Computed values

Task: estimate the N12 result for the point defect W_Sc in Heusler ScCu2Al (site fraction 1/8).
Answer: density of states within about 0.4 eV of the Fermi level 0.335 states/eV per atom

Q: What does DD-PBE0 give for the point defect Ni_Fe in monoclinic lithium iron tungsten oxide LiFeW2O8 (space group C2/c) (site fraction 1/4) (remark: not the ground state)?
A: The theoretical gap between filled and empty levels is 1.787 eV, the net spin moment of the cell is 16 μB and the largest spin moment on one atom is 4.069 μB.

Task: estimate the PBEsol result for the point defect Si_Ga (site 1 of 3) in orthorhombic In3Ga3As2Sb4 (space group Pmm2) (site fraction 1/6).
Answer: theoretical gap between filled and empty levels 0.000 eV

Q: What does MACE-MPA-0 (machine-learned potential) give for the point defect Mn_Pt in L12 TiPt3 (site fraction 1/24)?
A: The substitution energy is 0.55 eV.

Task: estimate the r2SCAN+D3(BJ) result for orthorhombic Mo2S3Se (space group Pmc21).
Answer: lattice constant a 3.201 Å, lattice constant b 5.540 Å and lattice constant c 12.55 Å

Q: What does r²SCAN give for the point defect C_N (site 4 of 5) in monoclinic scandium aluminum nitride ScAl4N5 (space group Cm) (site fraction 1/15)?
A: The net spin moment of the cell is 1 μB and the largest spin moment on one atom is 0.505 μB.

Q: What does HISS give for tetragonal intermetallic CaZn3Ga(100) (space group I4mm) (thickness t = 4.2 Å) (remark: doubtful: it includes the strain energy of another functional's geometry)?
A: The surface energy is 0.96 J/m².

Q: What does PBEsol give for Sn substituting for Sb in Ba3Sb2P (space group P-62m) (8.33% Sn) (remark: doubtful: the moment doesn't fit the electron count, so bands are partly filled on this k-mesh)?
A: The net spin moment of the cell is 0.504 μB and the largest spin moment on one atom is 0.114 μB.

Q: What does HLE16 give for Mg25Mn2Se27 (space group Imm2) (close pair)?
A: The theoretical widest gap near the Fermi level is 3.179 eV and the theoretical gap between filled and empty levels is 3.179 eV.

Q: What does TPSS give for AgCd2GaO4 (space group Aem2) (remark: doubtful: it includes the strain energy of another functional's geometry)?
A: The formation energy is -1.05 eV per atom.

Task: estimate the LDA result for the point defect Se_Ga in tetragonal Ga2S2Te (space group I41md) (site fraction 1/12) (remark: doubtful: it includes the strain energy of another functional's geometry).
Answer: substitution energy 3.38 eV

Q: What does BEEF-vdW give for cubic francium palladium bromide Fr2PdBr6 (space group Fm-3m) (remark: doubtful)?
A: The hole mass (harmonic mean over directions) is 1.961 m_e.

Task: estimate the WC result for tetragonal Pb3Sn2S3Se2(110) (space group I4mm) (thickness t = 11.8 Å).
Answer: theoretical band gap 1.18 eV

Q: What does HSE06 give for a (001) film of YZn3 (about 10 Å thick, with Hg for the outermost Zn)?
A: The theoretical band gap is 0.00 eV.

Q: What does r2SCAN+rVV10 give for hexagonal iron aluminum silicide Fe3Al2Si (space group P63/mmc)?
A: The density of states within about 0.4 eV of the Fermi level is 0.435 states/eV per atom, the spin polarisation near the Fermi level is -16.55 % and the largest spin moment on one atom is 1.951 μB.

Q: What does rev-vdW-DF2 give for monoclinic lanthanum ruthenium silicide LaRuSi2(010) (space group P21/m) (thickness t = 6.1 Å)?
A: The density of states within about 0.2 eV of the Fermi level is 0.586 states/eV per atom.